DFT results

r2SCAN predicts that monoclinic Si3Se4 [C2/m] has a mean Si-site bond distance (CN = 6) of 2.633 Å.